DFT results

OFR2 gives the (001) facet of RhAsTe in P2₁3 (slab thickness = 15.4 Å) a CBM depth below vacuum of 4.66 eV.
r2SCAN gives the (010) facet of Mg₂CdHgSe₄ in Cm (slab thickness = 10.7 Å) a CBM depth below vacuum of 4.11 eV.
HSE12 predicts that the (110) facet of BaCrO₄ in I4₁/amd (slab thickness = 5.6 Å) has a CBM depth below vacuum of 3.34 eV.
PBEsol predicts that the (112̄0) facet of CsCaInBr₆ in P312 (slab thickness = 3.6 Å) has a CBM depth below vacuum of 3.65 eV.
HSEsol gives the (100) facet of LaAuO₃ in P2₁/m (slab thickness = 7.6 Å) a CBM depth below vacuum of 1.97 eV.
PBEsol predicts that the (010) surface of Ca2CoTeO6 in P21/c (11.2 Å film) has a CBM depth below vacuum of 4.97 eV.
PBEsol gives the (112̄0) facet of CsScS₂ in R3m (slab thickness = 17.2 Å) a CBM depth below vacuum of 2.18 eV.
PBEsol gives the (112̄0) facet of MgCdTe₂ in R3m (slab thickness = 4.6 Å) a CBM depth below vacuum of 3.26 eV.
HSE06 gives the (112̄0) facet of Na₄AgI₅ in R3̄m (slab thickness = 4.5 Å) a CBM depth below vacuum of 2.28 eV.
r2SCAN predicts that the (101) facet of Ba₃Y₂O₆ in I4/mmm (slab thickness = 8.5 Å) has a CBM depth below vacuum of 1.01 eV.
PBEsol+D3(BJ) gives the (100) surface of Ga5PAs4 in Imm2 (4.0 Å film) a CBM depth below vacuum of 3.52 eV.
HISS predicts that the (010) facet of CsBr₃ in Pnma (slab thickness = 13.1 Å) has a CBM depth below vacuum of 3.37 eV.
SOGGA gives the (010) facet of RbSbF₃Br in P1̄ (slab thickness = 13.6 Å) a CBM depth below vacuum of 2.08 eV.
rSCAN gives a freestanding sheet of ZnTe in R3̄m (2-layer slab) a CBM depth below vacuum of 4.09 eV. In the lab, ZnTe (cubic, F-43m) shows an electron affinity of 3.53 eV (298 K).
WC predicts that the (001) facet of Ba₂SnTe₃ in C2/c (slab thickness = 9.0 Å) has a CBM depth below vacuum of 1.89 eV.
PBEsol predicts that the (101̄0) facet of CsNiI₃ in P6₃/mmc (slab thickness = 20.5 Å) (remark: not the ground state) has a CBM depth below vacuum of 3.96 eV.
r2SCAN predicts that the (112̄0) facet of Sr₂TeBr₂ in P3̄m1 (slab thickness = 7.1 Å) has a CBM depth below vacuum of 1.93 eV.
HISS+SOC predicts that the (010) facet of Al₂BAs₃ in Imm2 (slab thickness = 11.4 Å) has a CBM depth below vacuum of 3.76 eV.
HSE06 gives the (100) facet of Cs₄TeHI in I4mm (slab thickness = 5.6 Å) a CBM depth below vacuum of 0.79 eV.
SOGGA predicts that a sheet of HfSnPtSe6 in R3 (1 layer) has a CBM depth below vacuum of 4.80 eV.
HSE06 gives the (001) facet of BaBiBO₄ in C2/m (slab thickness = 12.8 Å) a CBM depth below vacuum of 1.24 eV.
TPSS predicts that the (101̄1) facet of Ba₂SeH₂ in P3̄m1 (slab thickness = 17.3 Å) has a CBM depth below vacuum of 0.74 eV.
PBEsol predicts that the (100) facet of InGa₂As₂Sb in I4̄m2 (slab thickness = 10.5 Å) has a CBM depth below vacuum of 4.20 eV.
r²SCAN+D3(BJ) predicts that a freestanding sheet of Zr₂S₃Se in Pmn2₁ (4-layer slab) (remark: doubtful) has a CBM depth below vacuum of 5.46 eV.